Simulation summary

* MoSeTe, two-dimensional structure, uniaxial ΔL/L0 = +0.75% along the in-plane direction orthogonal to a shortest lattice vector: PBEsol electron effective mass 0.59 mₑ
* In3Se2S, two-dimensional structure: PBEsol electron effective mass 0.20 mₑ